When KSc2NbO6 [R3] is calculated with HSE06, the E_onset (α = 10 μm⁻¹) is 5.470 eV, the power reflection coefficient at 589 nm is 10.94 %, the optical constant n at 589 nm is 1.988, the k at 589 nm is 0.000, the optical constant n at 193 nm is 2.545 and the k at 193 nm is 0.542.